First-principles data

At the r²SCAN on HSE06 geometries level, Sr substituting for Hf next to Sr substituting for Hf (Sr_Hf–Sr_Hf) in ferroelectric orthorhombic HfO2 (charge -1, spin 1/2, about C1 symmetry, nucleus: Sr with 8 O at 2.33 to 2.96 Å, part of the defect, 2.33 Å from the atom with the most spin) (remark: the electron may be partly the host's own) shows a quadrupole coupling eQVzz/h of ⁸⁷Sr of -84.9 MHz and a net spin on the atom (in its Voronoi cell) of 0.022 electrons.
According to r²SCAN on HSE06 geometries, Sr substituting for Zr next to C substituting for O (Sr_Zr–C_O) in m-ZrO2 (charge +1, spin 1/2, on the O site with 3 Zr at a mean 2.09 Å, about C1 symmetry, nucleus: Sr with 6 O at 2.31 to 2.44 Å and 1 C at 2.54 Å, part of the defect, 2.54 Å from the atom with the most spin) (remark: this charge is never the stable one) has a quadrupole coupling eQVzz/h of ⁸⁷Sr of 89.7 MHz and a net spin on the atom (in its Voronoi cell) of 0.012 electrons.